Calculated properties

At the DFT-r2SCAN level, NaCa4(BO3)3 (Ama2, #40) shows a 44 component of the elastic stiffness tensor in Voigt notation of 45.6 GPa, a 55 component of the elastic stiffness tensor in Voigt notation of 27.9 GPa and a 66 component of the elastic stiffness tensor in Voigt notation of 45.2 GPa.
According to DFT-r2SCAN, BiNbO4 (C2/c, #15) has a 11 component of the elastic stiffness tensor in Voigt notation of 245 GPa, a 12 component of the elastic stiffness tensor in Voigt notation of 50.5 GPa, a 13 component of the elastic stiffness tensor in Voigt notation of 52.6 GPa, a 22 component of the elastic stiffness tensor in Voigt notation of 162 GPa, a 23 component of the elastic stiffness tensor in Voigt notation of 92.4 GPa and a 33 component of the elastic stiffness tensor in Voigt notation of 222 GPa.
According to DFT-r2SCAN, Ni13Al2 (P-1) has a 24 component of the elastic stiffness tensor in Voigt notation of -39.9 GPa, a 25 component of the elastic stiffness tensor in Voigt notation of 4.8 GPa, a 26 component of the elastic stiffness tensor in Voigt notation of 0.3 GPa, a 34 component of the elastic stiffness tensor in Voigt notation of 29.9 GPa, a 35 component of the elastic stiffness tensor in Voigt notation of 33.8 GPa and a 36 component of the elastic stiffness tensor in Voigt notation of -11.7 GPa.
At the DFT-r2SCAN level, Sc6NiRh5 (Immm) shows a 11 component of the elastic stiffness tensor in Voigt notation of 215 GPa, a 12 component of the elastic stiffness tensor in Voigt notation of 113 GPa, a 13 component of the elastic stiffness tensor in Voigt notation of 102 GPa, a 22 component of the elastic stiffness tensor in Voigt notation of 210 GPa, a 23 component of the elastic stiffness tensor in Voigt notation of 113 GPa and a 33 component of the elastic stiffness tensor in Voigt notation of 214 GPa.
According to DFT-r2SCAN, PdSiSe (Pca21, #29) has a 11 component of the elastic stiffness tensor in Voigt notation of 231 GPa, a 12 component of the elastic stiffness tensor in Voigt notation of 66.5 GPa, a 13 component of the elastic stiffness tensor in Voigt notation of 61.5 GPa, a 22 component of the elastic stiffness tensor in Voigt notation of 205 GPa, a 23 component of the elastic stiffness tensor in Voigt notation of 51.5 GPa and a 33 component of the elastic stiffness tensor in Voigt notation of 243 GPa.
According to DFT-r2SCAN, Sr2ZnGaN (P21/m) has a 46 component of the elastic stiffness tensor in Voigt notation of -0.4 GPa.
At the DFT-r2SCAN level, Mg3Rh2PdIn3 (P-62m, #189) shows a 11 component of the elastic stiffness tensor in Voigt notation of 167 GPa, a 12 component of the elastic stiffness tensor in Voigt notation of 87.7 GPa, a 13 component of the elastic stiffness tensor in Voigt notation of 74.0 GPa, a 33 component of the elastic stiffness tensor in Voigt notation of 128 GPa and a 44 component of the elastic stiffness tensor in Voigt notation of 42.9 GPa.
At the DFT-r2SCAN level, Sc5RhPt4 (P4/mmm, #123) shows a 11 component of the elastic stiffness tensor in Voigt notation of 187 GPa, a 12 component of the elastic stiffness tensor in Voigt notation of 140 GPa, a 13 component of the elastic stiffness tensor in Voigt notation of 125 GPa, a 33 component of the elastic stiffness tensor in Voigt notation of 205 GPa, a 44 component of the elastic stiffness tensor in Voigt notation of 54.9 GPa and a 66 component of the elastic stiffness tensor in Voigt notation of 55.9 GPa.